1. monoclinic Ba2CuPdO4 in C2/m, #12: r2SCAN meta-GGA largest atomic moment 0.58 μB, magnetisation 0.00 T, lead of parallel spins over the best other order -4 meV per magnetic atom
2. TiFeH4 in R-3m: r2SCAN meta-GGA volume 6.7 Å³ per atom
3. hexagonal Ba2FeRuO6 in P63mc, #186: r2SCAN meta-GGA largest atomic moment 3.68 μB, magnetisation 0.17 T, lead of parallel spins over the best other order -134 meV per magnetic atom
4. NiMn2Cr2O8 in Imm2: r2SCAN meta-GGA largest atomic moment 2.58 μB, magnetisation 0.84 T, lead of parallel spins over the best other order -53 meV per magnetic atom
5. hexagonal BaGaSn in P63/mmc, #194: r2SCAN meta-GGA bulk modulus 39 GPa
6. cubic CaY2O4 in Fd-3m, #227: HSE06 hybrid DFT calculated least direct gap 5.92 eV
7. tetragonal LiSrN in P42/mmc, #131: HSE06 hybrid DFT calculated least direct gap 1.74 eV
8. NaAlTe2 in Pna21: HSE06 hybrid DFT volume 34.6 Å³ per atom